{"compound": "CaCsAs", "space_group": "#129", "method": "DFT (PBEsol)", "formation enthalpy [eV per atom]": -0.9}
{"compound": "Cu2Ca2AsSb", "space_group": "#187", "system": "(10-10) biaxial strain, ε = -1.2%", "method": "DFT (r2SCAN)", "mean atomic volume [A^3/atom]": 21}
{"compound": "MgCdZn3Se5", "space_group": "R3m", "system": "on the lattice of MgCdZn3S5", "method": "DFT (r2SCAN)", "mean nearest-neighbour (NN) spacing [Å]": 2.379, "⟨d⟩ from the Se site to its 4 NNs [Å]": 2.403}
{"compound": "NbMo2CrO6", "space_group": "R3", "system": "on the lattice of VMo2CrO6", "method": "DFT (r2SCAN)", "remark": "doubtful", "mean nearest-neighbour (NN) spacing [Å]": 1.963, "⟨d⟩ from the Nb site to its 6 NNs [Å]": 2.091}
{"compound": "zincblende GaSb", "space_group": "#216", "lab value": "a = 6.095 Å (sphalerite, 298 K), density = 5.619 g/cm³ (sphalerite)", "method": "DFT (r2SCAN)", "a-axis lattice constant [Å]": 6.132, "density [g cm⁻³]": 5.515, "mean nearest-neighbour (NN) spacing [Å]": 2.655, "average distance from Sb to its 4 nearest neighbors [Å]": 2.655}
{"compound": "BaPtWO6", "space_group": "P312", "method": "PET-OMAD-S (machine-learned potential)", "elastic modulus C44 [GPa]": 32.26, "isotropic Poisson ratio (VRH)": 0.341, "speed of sound (longitudinal, polycrystalline) [km/s]": 4.252, "speed of sound (shear waves, polycrystal) [km/s]": 2.090, "ΘD (elastic) [K]": 281.9}
{"compound": "Hf2GaN", "space_group": "Cm", "method": "GAM", "mean atomic volume [A^3/atom]": 16}
{"compound": "RbKCs2SeS", "space_group": "#24", "method": "DFT (LDA)", "formation enthalpy [eV per atom]": -1.1}